Simulation summary

crystal & case & method & remark & result \\
\hline
4H-CSi & defect pair of substitutional vanadium on the silicon site and a carbon vacancy defect, 4H polytype, charge +2, spin 1/2, on the hexagonal site of C and the quasi-cubic site of Si, about Cs symmetry, nucleus: C with 3 Si at 1.88 to 1.90 Å and 1 V at 1.93 Å, 1.93 Å from the atom with the most spin, mean of 2 alike & DD-PBE0 on HSE06 geometries & - & isotropic ¹³C hyperfine coupling a -16.1 MHz; axial ¹³C hyperfine coupling b (A∥ = a + 2b) -1.79 MHz; net spin on the atom (in its Voronoi cell) -0.034 electrons \\
nitrogen dangling bond with three Ga neighbours plus an added F atom, near the interface of an Al2O3 on GaN(0001) stack & d = 1.3 Å into GaN, interface 2: N-polar GaN(000-1)/Al2O3 & r²SCAN & one site in one model; the site was built around H, so may be tight; a lower structure may be missing; the passivant doesn't stay bonded at the defect; the defect moves or rebonds away from this site; not checked against measurements & binding energy (positive if bound) relative to interstitial F 5.1 Å into the GaN (Fermi level at mid-gap of GaN) 2.07 eV \\